Simulation summary

- ordered BaZn₀.₂₅Cd₀.₇₅Sn in Imm2, No. 44: DFT (PBEsol) (remark: doubtful: the cell and its end members may not have kept one structure) ΔE_mix vs. P63/mmc BaZnSn and P63/mmc BaCdSn 5.438 meV/atom